DFT results

With r2SCAN, we obtain for C2InMn4Sn (#187) a density of states at the Fermi level of 0.38 per eV per atom.
Calculations on In4La2Mg3 (#64) with r2SCAN yield a density of states at the Fermi level of 0.53 per eV per atom.
Calculations on Ge4Ti3Y2 (#14) with r2SCAN yield a density of states at the Fermi level of 0.55 per eV per atom.
Calculations on ScGa (Cmmm) with r2SCAN yield a density of states at the Fermi level of 0.44 per eV per atom.